Simulation summary

According to r2SCAN+D4, N_O in anti-CdCl2-type dicesium oxide (R-3m) (x_N = 25%) has a net spin moment of the cell of 1 μB and a largest spin moment on one atom of 0.596 μB.

At the GGA-PBEsol level, V_Ge (q = 0) (site 2 of 2) in PbGeC2 (P3m1) (simulation box of 32 atoms) (remark: doubtful: the moment doesn't fit the electron count, so bands are partly filled on this k-mesh) shows a net spin moment of the cell of 0.574 μB and a largest spin moment on one atom of 0.061 μB.

At the RPBE level, P_Se (site 2 of 2) in HfSSe (R3m) (1 of 8 replaced) (remark: doubtful) shows a net spin moment of the cell of 0.481 μB and a largest spin moment on one atom of 0.117 μB.

At the r²SCAN level, V_W (q = 0) in ordered W0.5Mo0.5O3 (P4mm) (simulation box of 32 atoms) shows a net spin moment of the cell of 4 μB and a largest spin moment on one atom of 1.666 μB.

At the rSCAN level, C_N (site 2 of 4) in Sc2AlN3 (P2/m) (x_C = 16.7%) (remark: doubtful) shows a net spin moment of the cell of 0.129 μB and a largest spin moment on one atom of 0.051 μB.

At the GGA-PBE level, F_i (q = 0) in diamond (carbon) (simulation box of 54 atoms) (remark: doubtful) shows a net spin moment of the cell of 0.111 μB and a largest spin moment on one atom of 0.011 μB.

At the GGA-PBEsol level, a neutral As vacancy (next to 3 Ga and 1 In) in InGa2AlAs4 (P3m1) (32-atom cell) (remark: doubtful) shows a net spin moment of the cell of 0.272 μB and a largest spin moment on one atom of 0.016 μB.

According to GGA-PBEsol, V_Sn (q = 0) (site 1 of 3) in ordered Sn0.5Si0.5C (P3m1) (simulation box of 36 atoms) (remark: doubtful: the moment doesn't fit the electron count, so bands are partly filled on this k-mesh) has a net spin moment of the cell of 2.25 μB and a largest spin moment on one atom of 0.209 μB.

At the GGA-PBEsol level, V_Al (q = 0) (site 1 of 2) in ordered AlTa0.5Nb0.5N2O (P1) (simulation box of 30 atoms) shows a net spin moment of the cell of 2.998 μB and a largest spin moment on one atom of 0.585 μB.

At the GGA-PBE level, Ti_B in w-boron nitride (1 of 24 replaced) (remark: doubtful) shows a net spin moment of the cell of 1 μB.

According to RPBE, a neutral N interstitial in wurtzite AlN (P63mc) (36-atom cell) has a net spin moment of the cell of 1 μB and a largest spin moment on one atom of 0.583 μB.

According to HSEsol, V_N (q = 0) (site 3 of 4) in GaY3N4 (P3m1) (simulation box of 32 atoms) (remark: doubtful) has a net spin moment of the cell of 0.500 μB and a largest spin moment on one atom of 0.049 μB.

According to GGA-PBE, Sb_Ti (site 1 of 2) in ordered Hf0.25Zr0.25Ti0.5S2 (P2/m) (1 of 4 replaced) (remark: doubtful) has a net spin moment of the cell of 0.094 μB and a largest spin moment on one atom of 0.024 μB.

According to GGA-PBEsol, P_i (q = 0) in ordered Ga0.4Al0.6P0.6As0.4 (Imm2) (simulation box of 30 atoms) (remark: doubtful: the moment doesn't fit the electron count, so bands are partly filled on this k-mesh) has a net spin moment of the cell of 0.571 μB and a largest spin moment on one atom of 0.076 μB.

According to r²SCAN, Si_N in ordered Sc0.5Ga0.5N (R-3m) (1 of 14 replaced) (remark: doubtful: the moment doesn't fit the electron count, so bands are partly filled on this k-mesh) has a net spin moment of the cell of 0.781 μB and a largest spin moment on one atom of 0.133 μB.

According to DFT-LDA, Zn substituting for In in Sc2InN3 (P-3m1) (under +3% of biaxial strain in the (0001) plane ({111} on the underlying cubic axes), 1 in 4) (remark: doubtful: the moment doesn't fit the electron count, so bands are partly filled on this k-mesh) has a net spin moment of the cell of 0.517 μB and a largest spin moment on one atom of 0.047 μB.

According to PBEsol0, V_W (q = 0) (site 3 of 3) in ordered W0.75Mo0.25O3 (P4) (simulation box of 32 atoms) (remark: doubtful) has a net spin moment of the cell of 2 μB.

At the DFT-LDA level, a neutral Sc vacancy (site 3 of 3) in Sc3AlInN5 (Cm) (30-atom cell) (remark: doubtful) shows a net spin moment of the cell of 0.422 μB and a largest spin moment on one atom of 0.042 μB.

According to GGA-PBE, a neutral Cr vacancy in K3NaCr2O8 (P-3m1) (28-atom cell) has a net spin moment of the cell of 6 μB and a largest spin moment on one atom of 1.482 μB.

At the DFT-LDA level, As_S (next to 4 Zn) in ordered Cd0.4Zn0.6S0.6Se0.4 (Cm) (1 of 9 replaced) (remark: doubtful) shows a net spin moment of the cell of 0.009 μB and a largest spin moment on one atom of 0.002 μB.

According to r²SCAN, Ga_Si in GeSiN2O (P21) (1 of 6 replaced) has a net spin moment of the cell of 1 μB and a largest spin moment on one atom of 0.167 μB.

According to r²SCAN, Sn_As (next to 4 Al) in ordered In0.2Ga0.4Al0.4As (R3m) (1 of 20 replaced) (remark: doubtful: the moment doesn't fit the electron count, so bands are partly filled on this k-mesh) has a net spin moment of the cell of 0.524 μB and a largest spin moment on one atom of 0.073 μB.

At the GGA-PBE level, V_N (q = 0) (next to 2 La and 4 Sc) in LaSc3N4 (Cmmm) (simulation box of 32 atoms) shows a net spin moment of the cell of 1.035 μB and a largest spin moment on one atom of 0.036 μB.

According to WC, V_Zn (q = 0) (next to 3 S and 1 Se) in ordered ZnS0.8Se0.2 (I-4) (simulation box of 30 atoms) (remark: doubtful: the moment doesn't fit the electron count, so bands are partly filled on this k-mesh) has a net spin moment of the cell of 0.933 μB and a largest spin moment on one atom of 0.118 μB.

According to r2SCAN+D3(BJ), V_Mo (q = 0) (site 2 of 4) in ordered MoS0.25Se1.75 (P3m1) (simulation box of 36 atoms) (remark: doubtful: the moment doesn't fit the electron count, so bands are partly filled on this k-mesh) has a net spin moment of the cell of 0.625 μB and a largest spin moment on one atom of 0.078 μB.

At the GGA-PBE level, V_N (q = 0) (site 4 of 4) in α-trisilicon tetranitride (P31c) (simulation box of 28 atoms) shows a net spin moment of the cell of 1 μB and a largest spin moment on one atom of 0.287 μB.

At the r2SCAN+D3(BJ) level, Cu_Zn in ordered H2Cd0.5Zn0.5O2 (P2/m) (1 of 4 replaced) shows a net spin moment of the cell of 1 μB and a largest spin moment on one atom of 0.678 μB.

According to r2SCAN+D3(BJ)-ATM, V_O (q = 0) in a sheet of Tl2O (dithallium oxide) (simulation box of 36 atoms) has a net spin moment of the cell of 0.000 μB and a largest spin moment on one atom of 0.000 μB.

At the r²SCAN level, V_P (q = 0) (site 1 of 5) in ordered Ga0.4Al0.6P (Cm) (simulation box of 30 atoms) (remark: doubtful) shows a net spin moment of the cell of 0.333 μB and a largest spin moment on one atom of 0.055 μB.

At the GGA-PBEsol level, H_O (3-fold site) in baddeleyite (zirconium(IV) oxide) (1 of 16 replaced) (remark: doubtful: the moment doesn't fit the electron count, so bands are partly filled on this k-mesh) shows a net spin moment of the cell of 0.593 μB and a largest spin moment on one atom of 0.054 μB.

At the GGA-PBEsol level, a neutral Si vacancy (site 2 of 2) in GeSi2N4 (Cc) (28-atom cell) shows a net spin moment of the cell of 4 μB and a largest spin moment on one atom of 0.435 μB.

According to PBEsol+D3, N_C (site 2 of 2) in 4H-carborundum (1 of 16 replaced) (remark: doubtful) has a net spin moment of the cell of 0.182 μB and a largest spin moment on one atom of 0.025 μB.